First-principles data

Crystal	Case	Functional	Remark	Result
amorphous In-Ga-Zn oxide (In:Ga:Zn = 1:2:1)	O atom (bonded to 3 Ga at 1.86 to 2.03 Å), defect-free, quenched sample 3	LAK on r2SCAN geometries	such values missed their lab check; a learned potential made the glass	¹⁷O quadrupole coupling C_Q (eQV_zz/h) 5.39 MHz
a-InGaZnO (In:Ga:Zn = 1:3:2)	O atom (bonded to 2 In and 1 Ga; 3.59 Å from the defect) at an O vacancy holding one H (charge -1; as H on metal; the missing O was bonded to 1 In, 1 Ga and 1 Zn; nearest metals Zn at 1.8 Å, In at 2.3 Å, Ga at 2.8 Å, Zn at 3.2 Å and Ga at 3.5 Å)	r²SCAN	such values missed their lab check; a learned potential made the glass; metals trap two of the electrons, and in HSE06 such forms are almost never as stable as charge +1; includes a lasting rearrangement of the glass	¹⁷O quadrupole coupling C_Q (eQV_zz/h) 4.42 MHz; quadrupolar asymmetry 0.42
amorphous InGaZnO4	O atom (bonded to 2 In and 1 Ga; 3.63 Å from the defect) at an O vacancy holding two H (charge +2; as one H on metal and a hydroxyl; the missing O was bonded to 2 Ga and 1 Zn; nearest metals Ga at 2.0 Å, Zn at 2.1 Å, Ga at 2.5 Å, Ga at 3.1 Å and In at 3.4 Å)	HSE06 on r2SCAN geometries	such values missed their lab check; a learned potential made the glass	¹⁷O quadrupole coupling C_Q (eQV_zz/h) 5.82 MHz
amorphous ternary oxide containing indium and gallium in a mole ratio of 1 to 1	O atom (bonded to 1 In and 2 Ga at 1.86 to 2.11 Å), quenched structure 4, no defects	r²SCAN	such values missed their lab check; a learned potential made the glass	¹⁷O quadrupole coupling C_Q (eQV_zz/h) 5.43 MHz; quadrupolar asymmetry 0.17
amorphous ternary oxide containing gallium and zinc in a mole ratio of 1 to 2	O atom (bonded to 2 Ga and 1 Zn; 3.29 Å from the defect) at interstitial H (charge -1; as a hydroxyl; nearest metals Ga at 2.3 Å, Zn at 2.3 Å, Zn at 2.4 Å, Zn at 2.6 Å and Zn at 2.7 Å)	LAK on r2SCAN geometries	such values missed their lab check; a learned potential made the glass; metals trap two of the electrons, and in HSE06 such forms are almost never as stable as charge +1; includes a lasting rearrangement of the glass	¹⁷O quadrupole coupling C_Q (eQV_zz/h) 4.77 MHz
Ga2O3 in the amorphous state	O atom (bonded to 4 Ga; to 3 Ga without the defect; 3.56 Å from the defect) at interstitial H (charge -1; as a hydroxyl; nearest metals Ga at 2.4 Å, Ga at 2.5 Å, Ga at 2.5 Å, Ga at 2.6 Å and Ga at 2.7 Å)	r²SCAN	such values missed their lab check; a learned potential made the glass; metals trap two of the electrons, and in HSE06 such forms are almost never as stable as charge +1; includes a lasting rearrangement of the glass	¹⁷O quadrupole coupling C_Q (eQV_zz/h) 2.71 MHz; quadrupolar asymmetry 0.20
amorphous In-Zn oxide (In:Zn = 5:1)	O atom (bonded to 4 In; 2.92 Å from the defect) at interstitial H (charge -1; as H on metal; nearest metals In at 2.0 Å, In at 2.0 Å, In at 2.7 Å, In at 3.1 Å and In at 3.2 Å)	r²SCAN	such values missed their lab check; a learned potential made the glass; usually not the lowest form at this charge; includes a lasting rearrangement of the glass	¹⁷O quadrupole coupling C_Q (eQV_zz/h) 2.79 MHz; quadrupolar asymmetry 0.58
a-InGaZnO (In:Ga:Zn = 3:1:2)	O atom (bonded to 3 In; 2.01 Å from the defect) at interstitial H (charge -1; as a hydroxyl; nearest metals In at 2.6 Å, In at 2.7 Å, In at 3.0 Å, In at 3.0 Å and In at 3.1 Å)	HSE06 on r2SCAN geometries	such values missed their lab check; a learned potential made the glass; the structure isn't a minimum in HSE06; it may ionize in a larger cell; metals trap two of the electrons, and in HSE06 such forms are almost never as stable as charge +1; includes a lasting rearrangement of the glass	¹⁷O quadrupole coupling C_Q (eQV_zz/h) 2.83 MHz